DFT results

We ran r²SCAN on the scandium silver selenide ScAgSe₂ (space group R3m) (uniaxial strain ∥ [0001]: -1.5%) and found that its energy relative to the unstrained cell is 1.617 meV/atom and its uniaxial stress, positive in tension is -1.438 GPa. We ran PET-MAD-S 1.6 (machine-learned potential) on rhombohedral lanthanum aluminate (under biaxial strain of +2.4% in the (101̄0) plane) and found that its energy relative to the unstrained cell is 14.00 meV/atom and its mean in-plane stress, positive in tension is 8.466 GPa. We ran AM05 on CdCu₂SiSTe₂Se (space group Cm) (shear strain of +2.4% between the [100] and [010] directions) and found that its energy relative to the unstrained cell is 0.623 meV/atom and its shear stress is 0.345 GPa. We ran r²SCAN on Ga3AlSb4 (space group Amm2) (+2.4% uniaxial strain along [001], other dimensions held) and found that its energy relative to the unstrained cell is 4.423 meV/atom and its uniaxial stress, positive in tension is 2.014 GPa. When the sodium lithium actinium phosphide NaLi₂AcP₂ (space group P3̄m1) (under biaxial strain of -3% in the (0001) plane) is calculated with LDA, the energy relative to the unstrained cell is 15.25 meV/atom and the mean in-plane stress, positive in tension is -4.337 GPa. We ran LDA on the yttrium aluminum nitride Y₂AlN₃ (space group Immm) (under biaxial strain of +1.6% in the (010) plane) and found that its energy relative to the unstrained cell is 8.035 meV/atom and its mean in-plane stress, positive in tension is 6.111 GPa. We ran GGA-PBEsol on delta-SnAu (+2.4% biaxial strain parallel to (0001), zero out-of-plane strain) (remark: doubtful) and found that its energy relative to the unstrained cell is 14.99 meV/atom. We ran SevenNet-l3i5+D3(BJ) (machine-learned potential) on dehydroxylated pyrophyllite (Al₂Si₄O₁₁) (space group P1̄) ([010] axis strained by +1.5%, remaining dimensions unchanged) and found that its energy relative to the unstrained cell is 1.752 meV/atom and its uniaxial stress, positive in tension is 2.903 GPa. We ran GGA-PBEsol on aluminum nitride (space group P4₂/mnm) (uniaxial strain ∥ [110]: -3%) and found that its energy relative to the unstrained cell is 8.896 meV/atom and its uniaxial stress, positive in tension is -8.580 GPa. When In2Se5S (space group P1) (+1% uniaxial strain along [001]) is calculated with r²SCAN+D3(BJ), the energy relative to the unstrained cell is 0.239 meV/atom and the uniaxial stress, positive in tension is 0.274 GPa. We ran HSE on AuCuTlRbI₄ (space group C2) (uniaxial strain ∥ [100]: -0.5%) and found that its energy relative to the unstrained cell is 0.042 meV/atom and its uniaxial stress, positive in tension is -0.066 GPa. When GePTe₃ (space group R3̄) (under biaxial strain of -3% in the (0001) plane) is calculated with vdW-DF3-opt2, the energy relative to the unstrained cell is 13.73 meV/atom and the mean in-plane stress, positive in tension is -2.573 GPa. When the vanadium bismuth oxide VBiO₅ (space group C2/c) (under biaxial strain of +1.5% in the (001) plane) is calculated with LDA, the energy relative to the unstrained cell is 1.478 meV/atom and the mean in-plane stress, positive in tension is 1.044 GPa. We ran MS1 on Co₂SbAsS₂ (space group P2₁) (uniaxial strain ∥ [001]: +2%) and found that its energy relative to the unstrained cell is 5.078 meV/atom and its uniaxial stress, positive in tension is 5.279 GPa. We ran Stillinger-Weber (force field) on zinc sulfide (space group P6₃mc) (under biaxial strain of +1% in the (0001) plane) and found that its energy relative to the unstrained cell is 1.153 meV/atom and its mean in-plane stress, positive in tension is 0.921 GPa. We ran r²SCAN+SOC on the cadmium mercury zinc selenide CdHg₂Zn₂Se₅ (space group I4̄m2) (under biaxial strain of +1% in the (001) plane) and found that its energy relative to the unstrained cell is 0.853 meV/atom and its mean in-plane stress, positive in tension is 0.514 GPa. We ran GGA-PBEsol on Nb₂Cu₄TlKS₈ (space group Pm) (under biaxial strain of -1% in the (100) plane) and found that its energy relative to the unstrained cell is 0.661 meV/atom and its mean in-plane stress, positive in tension is -0.487 GPa. We ran LDA on rubidium hydrosulfide (space group Cmcm) (under biaxial strain of -2% in the (001) plane) and found that its energy relative to the unstrained cell is 1.626 meV/atom and its mean in-plane stress, positive in tension is -0.530 GPa. We ran GGA-PBEsol on Na2HgSiS4 (space group I-42m) (-4.5% uniaxial strain along [110]) and found that its energy relative to the unstrained cell is 9.818 meV/atom and its uniaxial stress, positive in tension is -2.904 GPa. When YSH (space group P6₃/mmc) (under biaxial strain of -2% in the (112̄0) plane) is calculated with GGA-PBEsol, the energy relative to the unstrained cell is 8.350 meV/atom and the mean in-plane stress, positive in tension is -4.744 GPa. When Sn₂Ge₂Se₃Te (space group Pm) ([010] axis strained by +4.5%, remaining dimensions unchanged) is calculated with r²SCAN+rVV10, the energy relative to the unstrained cell is 11.68 meV/atom and the uniaxial stress, positive in tension is 2.934 GPa. We ran GGA-PBEsol on Ga₅In₃P₂As₆ (space group R3m) (under biaxial strain of +1.6% in the (0001) plane) and found that its energy relative to the unstrained cell is 5.091 meV/atom and its mean in-plane stress, positive in tension is 2.063 GPa. When AgCuCdSiSe4 (space group I-4) (+3.6% uniaxial strain along [110]) is calculated with r²SCAN+D3(BJ), the energy relative to the unstrained cell is 5.263 meV/atom and the uniaxial stress, positive in tension is 2.012 GPa. When Si₃GeSn₂ (space group I4̄m2) (under biaxial strain of +1% in the (001) plane) is calculated with PET-OMAD-S (machine-learned potential), the energy relative to the unstrained cell is 1.409 meV/atom and the mean in-plane stress, positive in tension is 0.890 GPa.